Calculated properties

Q: What does r²SCAN give for a Ga atom (bonded to 4 O; 3.92 Å from the defect) at an O vacancy holding one H (charge -1; as H on metal; the missing O was bonded to 3 Ga; nearest metals Ga at 1.7 Å, Ga at 1.8 Å, Ga at 2.2 Å, In at 3.2 Å and Ga at 3.4 Å) in a-InGaO (In:Ga = 1:5) (remark: not checked against measurements; a learned potential made the glass; metals trap two of the electrons, and in HSE06 such forms are almost never as stable as charge +1; without the cell's charged background, about 0.2 eV higher per unit of positive charge; with the core hole its sign may differ)?
A: The initial-state Ga 1s binding-energy shift (relative to its element's mean in the defect-free film) is 0.11 eV and the initial-state Ga 1s binding-energy shift (relative to the same atom without the defect) is 0.05 eV.

Q: What does r2SCAN+rVV10//rev-vdW-DF2 give for the reaction Cu(hfac)2* → Cu(CF3C(O)CC(CF3)O)(hfac)* + H* on Al/Cu-terminated θ-CuAl2(101) (hfac: hexafluoroacetylacetonate) (remark: the same calculation in rev-vdW-DF2 missed its lab check; a bond is so stretched that an adsorbate may be little more than its pieces; the surface itself rearranges; the barrier may be far too high, as the path may not begin at the reactant's lowest pose; it probably has a faster way to split)?
A: The activation barrier from the adsorbed reactant is 1.72 eV.

Task: estimate the r2SCAN on HSE06 geometries result for Li on Mg's site next to N on O's site in MgO (Fm-3m) (charge +3, spin 1/2, about Cs symmetry, nucleus: Mg with 6 O at 1.97 to 2.15 Å and 1 N at 2.46 Å, 2.46 Å from the atom with the most spin) (remark: the isotropic part lacks core polarization).
Answer: isotropic ²⁵Mg hyperfine coupling a -1.82 MHz and axial ²⁵Mg hyperfine coupling b (A∥ = a + 2b) -0.39 MHz

Task: estimate the r²SCAN result for an O atom (bonded to 1 In and 3 Zn; 3.96 Å from the defect) at interstitial H (charge +1; as a hydroxyl; nearest metals Zn at 2.4 Å, Zn at 2.4 Å, Zn at 2.6 Å, Zn at 2.6 Å and In at 2.7 Å) in amorphous In-Zn oxide (In:Zn = 1:5) (remark: not checked against measurements; a learned potential made the glass; without the cell's charged background, about 0.2 eV higher per unit of positive charge; with the core hole its sign may differ).
Answer: initial-state O 1s binding-energy shift (relative to its element's mean in the defect-free film) 0.28 eV and initial-state O 1s binding-energy shift (relative to the same atom without the defect) 0.19 eV

Task: estimate the r2SCAN (VASP) result for Sn replacing Ag at the coherent twin interface with (111) twin plane in elemental silver (Fm-3m, cubic).
Answer: Bader charge of Sn (on the site nearest the fault plane) 0.3 e, shortest Sn-Ag distance (on the site nearest the fault plane) 2.936 Å, displacement of Sn off its site (on the site nearest the fault plane) 0.00 Å, Bader charge of Sn (far from the fault) 0.3 e, shortest Sn-Ag distance (far from the fault) 2.935 Å and displacement of Sn off its site (far from the fault) 0.00 Å

Task: estimate the r2SCAN+rVV10 with HSE06 band edges result for the Pt(Ge) defect in alpha-germanium monoselenide (Pnma, orthorhombic).
Answer: zero phonon line (electron capture at charge -1) 0.82 eV, relaxation energy (electron capture at charge -1) 0.15 eV, mean phonon energy (electron capture at charge -1) 15 meV, lower bound on the Huang Rhys factor (electron capture at charge -1) 9.7, classical barrier to nonradiative capture (electron capture at charge -1) 0.76 eV and emission width at 300 K (electron capture at charge -1) 0.21 eV

Q: What does r²SCAN give for the Ar(i) defect in titanium monocarbide (Fm-3m, cubic) (most stable configuration, Ar on the site of a displaced C atom, 6 Ti and 4 C neighboring Ar, host C left off lattice positions) (remark: rough, from a coarse k-mesh)?
A: The relaxation volume is 19.6 Å³.

Task: estimate the r2SCAN with half a core hole result for an O atom (neighbours Ga at 2.01 Å (which has 5 O), Ga at 2.03 Å (5 O), In at 2.10 Å (5 O), In at 2.39 Å (6 O)) in amorphous In-Ga-Zn-O (In:Ga:Zn = 2:3:1) (quenched, defect-free, sample ID 8, 1 eV broadening applied, energy calibrant: measured ZnO peak) (remark: not checked against measurements; a learned potential made the glass).
Answer: peak cross-section of the O K-edge absorption (1st of 4 peaks) 1.34 Mb, peak cross-section of the O K-edge absorption (2nd of 4 peaks) 0.95 Mb, peak cross-section of the O K-edge absorption (3rd of 4 peaks) 0.83 Mb and peak cross-section of the O K-edge absorption (4th of 4 peaks) 0.46 Mb

Task: estimate the PBEsol ΔSCF on r2SCAN+rVV10 geometries result for a C atom (in C6H20HfN3O3Sn; bonded to 3 H and N; C-N 1.45 Å; one of 4 alike) of the adsorbed product of the step Sn-O-H* + Hf(NMe2)4 → Sn-O-Hf(NMe2)3* + HNMe2 (earlier: SnCl4 binds at O-H and loses Cl as HCl, then H2O replaces the grafted group's Cl with OH, releasing HCl (three times)) on SiO2(101) (α-cristobalite, single SiOH: 4.9 nm⁻²) (adsorbed at a surface density of 0.61 × 10¹⁴ per cm²) (remark: not checked against measurements; the product may have lower forms).
Answer: core-level C 1s binding-energy shift (relative to C bonded to 3 H and N in gaseous Hf(NMe2)4, a mean over 8 such atoms) 0.15 eV

Task: estimate the r2SCAN ΔSCF on r2SCAN+rVV10 geometries result for a surface O atom (bonded to 2 H and Hf; donating an H bond to O; 3.0 Å below the adsorbate-free surface's top heavy atom) beside reacted SiBr4 (split into Br3Si (on O) and Br (on Hf)) on amorphous HfO2 surface at a coverage of 6.7 OH per nm² (adsorbed at a surface density of 0.84 × 10¹⁴ per cm²) (remark: its lab check passed, but had no case like this; one small patch, and a learned potential made the glass; other products may be lower).
Answer: core-level O 1s binding energy (from the vacuum level of the adsorbate-free surface, calibrated to one measured line) 537.39 eV, core-level O 1s binding-energy shift (relative to the substrate's own line) 3.04 eV, initial-state part of the O 1s shift (relative to the substrate's own line) 1.49 eV and final-state (screening) part of the O 1s shift (relative to the substrate's own line) 1.55 eV

Q: What does r²SCAN give for indium(III) antimonide (F-43m, cubic) ((111)[11-2] shear loading, all other σij = 0)?
A: The lowest phonon frequency (over a small supercell's wavevectors without the translations, negative if imaginary, at 28% shear strain) is 0.91 THz.

Task: estimate the r²SCAN result for a Ga atom (bonded to 4 O; 3.71 Å from the defect) at interstitial H (charge +1; as a hydroxyl; nearest metals Zn at 2.4 Å, Zn at 2.4 Å, Zn at 2.4 Å, Zn at 2.6 Å and In at 2.7 Å) in amorphous In-Ga-Zn-O (In:Ga:Zn = 1:1:4) (remark: not checked against measurements; a learned potential made the glass; includes a lasting rearrangement of the glass; without the cell's charged background, about 0.2 eV higher per unit of positive charge; with the core hole its sign may differ).
Answer: initial-state Ga 1s binding-energy shift (relative to its element's mean in the defect-free film) 0.34 eV and initial-state Ga 1s binding-energy shift (relative to the same atom without the defect) 0.10 eV

Q: What does r2SCAN+rVV10 give for layered hexagonal phase of GaN with a gadolinium cation fraction of 33.3%, constrained to stay flat (epitaxial constraint: wurtzite-phase (0001), biaxial strain -2%, single quasirandom configuration, Ga32Gd16N48) (remark: not checked against measurements)?
A: The lattice constant a is 3.336 Å and the lattice constant c is 5.824 Å.

Q: What does r2SCAN-D4/SMD//B3LYP-D4 give for F⁻ cleavage of Si-C in Si(OH)3-CH2F(aq), a cluster model of a low-κ film as made or after plasma (3 extra explicit H2O, [etchant] = 1 M, associative pathway) (remark: this method missed its lab check)?
A: The Gibbs energy barrier at 25 °C (largest rise from the reactants or any minimum reached first) is 121.6 kJ/mol and the log10 of the Eyring rate per bond in s⁻¹ (25 °C, 1 mol/L of etchant) is -8.5.

Q: What does transition-state theory on RPBE//r2SCAN+rVV10 give for the reaction P(SiH3)3(g) → P(SiH3)2* + SiH3* (dissociative adsorption) at neighbouring atoms of two dimers in one row (bare Si and bare Si) on otherwise H-passivated Si(001)-2×1 surface (slab model with a 2.36 nm² lateral cell) (remark: r2SCAN+rVV10 missed its lab check on barriers; a lower path may exist)?
A: The log10 of the rate constant of crossing the barrier in s⁻¹ (from the adsorbed state, 400 °C) is 11.5, the log10 of the rate constant of crossing the barrier in s⁻¹ (from the adsorbed state, 600 °C) is 11.8, the log10 of the rate constant of crossing the barrier in s⁻¹ (from the adsorbed state, 800 °C) is 11.9 and the log10 of the rate constant of crossing the barrier in s⁻¹ (from the adsorbed state, 1000 °C) is 12.1.

Task: estimate the r2SCAN (VASP) result for substitutional Na solute on the Cd site at the (0001) deformation fault (I2) in cadmium selenide (P6_3mc, hexagonal) (charge state -1) (remark: not checked against measurements; uncertain by about 0.01 eV from the potential step across the fault).
Answer: segregation energy (on the site nearest the fault plane, negative if bound, from the side of the polar fault on which the guest's energy is lower) 0.034 eV and segregation energy (on the lowest site near the fault, negative if bound, from the side of the polar fault on which the guest's energy is lower) 0.006 eV

Task: estimate the r2SCAN on HSE06 geometries result for the (Mg(Al)–V(O)) defect complex in theta-aluminum oxide (charge 0, spin 1/2, on the O site with 3 Al at a mean 1.83 Å and the Al site with 6 O at a mean 1.93 Å, about C1 symmetry, nucleus: Al with 5 O at 1.85 to 1.91 Å, 3.45 Å from the atom with the most spin) (remark: this charge is never the stable one; the isotropic part lacks core polarization).
Answer: isotropic ²⁷Al hyperfine coupling a 46.6 MHz and axial ²⁷Al hyperfine coupling b (A∥ = a + 2b) 5.77 MHz

Q: What does TASK on r2SCAN+rVV10 geometries give for a short-circuited metal-insulator-metal stack (metal: W(110), insulator: wurtzite Al0.67Sc0.33N(0001)) (8 cation planes thick, ordered alloy with zigzag chains of the rarer cation, bcc W strained to fit the film, abrupt single-domain model, with 2/3 N added for each outermost cation at its top interface, polarized toward the top interface) (remark: the same calculation in HSE06 missed its lab check)?
A: The electron barrier (interface that the polarization points away from) is 1.26 eV, the electron barrier (interface that the polarization points toward) is 2.45 eV, the hole barrier (interface that the polarization points away from) is 2.74 eV and the hole barrier (interface that the polarization points toward) is 1.55 eV.

Q: What does r2SCAN-D4//ωB97X-D3(BJ) give for the gas-phase reaction of RhCl3 with H2S giving the oxidative-addition product RhH(SH)Cl3 (remark: the same calculation in ωB97M-V missed its lab check on transition metals' reaction enthalpies; a ground state's spin is unsure; a species has a lower, rearranged form)?
A: The reaction enthalpy at 298 K is -46.7 kJ/mol.

Task: estimate the ωB97M-V/SMD//B3LYP-D4 result for the initial intermediate of water attack, assisted by H3PO4, on the Si-N bond in SiF3-N(CH3)SiH3, a cluster model for SiCN, in aqueous solution (3 further explicit waters, etchant at 1 mol/L, associative path; at this point: adduct).
Answer: Si-N Wiberg bond order (bond to the leaving group) 0.79, intrinsic atomic orbital charge on the central Si 1.95 e, intrinsic atomic orbital charge on the leaving N -1.02 e and Si-O Wiberg bond order (new bond) 0.46

Task: estimate the TASK on r2SCAN geometries result for zinc-doped SiGe (F-43m) with a dopant concentration of 7.3×10²⁰ atoms/cm³ (3.12% of the germanium replaced) (ordered alloy supercell, periodic charge-neutral doping, pristine r2SCAN lattice constants, SOC not included) (remark: not checked against measurements).
Answer: Fermi level below the valence band edge (undoped host with as many holes in jellium) 0.498 eV

Task: estimate the HSE06 on r2SCAN+rVV10 geometries result for monoclinic (P21/c) HfO2 with Sr on 6.25% of the cation sites and Mo on 6.25% of the cation sites (stress-free, one quasi-random Hf28Sr2Mo2O64 cell) (remark: not checked against measurements).
Answer: highest filled level relative to the polar Pca21 phase's (aligned at the anions) 0.02 eV and lowest empty level relative to the polar Pca21 phase's (aligned at the anions) -0.14 eV

Task: estimate the PBEsol ΔSCF on r2SCAN+rVV10 geometries result for a C atom (bonded to 3 C and N; C-C 1.52 to 1.53 Å, C-N 1.53 Å) of intact adsorbed SiH2(NHtBu)2 on bare (010) surface of NiSi (space group Pnma, b < a and b < c) (adsorbed at a surface density of 0.44 × 10¹⁴ per cm²) (remark: not checked against measurements; the thin slab distorts; the surface is metastable, as it has a lower form).
Answer: core-level C 1s binding-energy shift (relative to C bonded to N and 3 C in gaseous SiH2(NHtBu)2, after adding the adsorbate-free surface's work function) -0.12 eV

Q: What does r2SCAN+rVV10 give for a (100) superlattice of anatase TiO2 and SiO2 (3 and 1 cation planes in turn, stress-free, space group Pmma, the ideal anatase cell's axes) (remark: not checked against measurements)?
A: The lattice constant a is 3.692 Å, the lattice constant b is 3.723 Å, the lattice constant c is 9.267 Å and the volume per formula unit is 31.85 Å³.

Task: estimate the HSE06 on r2SCAN+rVV10 geometries result for (Mg, Hf)-codoped w-AlN with Mg on 16.7% and Hf on 16.7% of cation sites ((0001) thin film, 0% epitaxial strain, one Al32Mg8Hf8N48 SQS supercell, lowest unconstrained path found for ferroelectric switching of 48 f.u.).
Answer: calculated band gap (at the transition state) 3.25 eV

Task: estimate the optB88-vdW//rev-vdW-DF2 result for the reaction SiHCl3* → SiHCl2* + Cl* on Si-terminated NiSi2(111) precovered with 7.8 CO per nm² (slab area 1.15 × 10⁻¹⁴ cm² per cell) (remark: the same calculation in rev-vdW-DF2 missed its lab check on clean surfaces' barriers; the layer has a lower arrangement that the search missed; the surface itself rearranges; counts from the reactant's rearranged layer; the top may be too high, as its layer is in a higher form than the reactant's; the layer is metastable; the barrier may be too low, as DFT didn't follow the whole path).
Answer: energy of the transition state relative to the gas-phase reactant 1.79 eV

Q: What does r2SCAN+rVV10//rev-vdW-DF2 give for the reaction MoH2Cp2* → MoHCp2* + H* on Si-terminated tetragonal MoSi2(112) precovered with 3.0 (Cp) per nm² (slab area 1.65 × 10⁻¹⁴ cm² per cell) (remark: the same calculation in rev-vdW-DF2 missed its lab check on clean surfaces' barriers; the search may have missed a lower arrangement of the layer; it binds differently on the clean surface)?
A: The energy of the transition state less that on the clean surface, both relative to the gas is 0.71 eV.

Task: estimate the r²SCAN result for In2O3 in the Ia-3 structure with 1.56% substitution of In by Ta (4.8×10²⁰ cm⁻³) (periodic array of neutral dopants, site beside 6 O, at the undoped r2SCAN lattice, site symmetry 2) (remark: the same calculation in HSE06 missed its lab check; another form is close in energy, and other methods may prefer it).
Answer: change from spin-orbit coupling in the optical effective mass (undoped host with as many electrons in rigid bands) 0.0 %

Task: estimate the r2SCAN ΔSCF result for an In atom (neighbours O at 2.11, 2.14, 2.16, 2.21, 2.28 and 2.44 Å; nearest metal Ga at 3.15 Å; 3.12 Å from the defect) at interstitial H (charge +1; as a hydroxyl; nearest metals Zn at 2.2 Å, In at 2.4 Å, In at 2.6 Å, Ga at 2.6 Å and In at 2.9 Å) in amorphous In-Ga-Zn-O (In:Ga:Zn = 3:1:1) (remark: not checked against measurements; a learned potential made the glass; without the cell's charged background, about 0.2 eV higher per unit of positive charge).
Answer: core-level In 3d binding-energy shift (relative to its element's mean in the defect-free film) 0.26 eV

Task: estimate the DD-PBE0 on HSE06 geometries result for the (Al(La)–H(i)) defect complex in hexagonal lanthana (charge 0, spin 1/2, about C1 symmetry, nucleus: La with 7 O at 2.33 to 2.92 Å, 3.74 Å from the atom with the most spin) (remark: this charge is never the stable one; the cell is far too small for this state).
Answer: net spin on the atom (in its Voronoi cell) 0.110 electrons

Task: estimate the HSE06 result for the Ir(Nb) defect in zeta-niobium(V) oxide (chemical potentials referenced to the elemental phases) (remark: a hybrid suits this metal reservoir poorly; not checked against measurements).
Answer: formation energy with Fermi level at valence band top (charge 0) 8.23 eV, formation energy with Fermi level at valence band top (charge -1) 10.49 eV and formation energy with Fermi level at valence band top (charge -2) 12.94 eV

Task: estimate the r2SCAN ΔSCF result for an In atom (neighbours O at 2.15, 2.18, 2.19, 2.20, 2.22 and 2.41 Å; nearest metal In at 3.09 Å) in amorphous In-Ga-Zn-O (In:Ga:Zn = 2:1:2) (defect-free, melt-quenched sample 7) (remark: not checked against measurements; a learned potential made the glass).
Answer: core-level In 3d binding-energy shift (relative to its element's mean in the defect-free film) 0.33 eV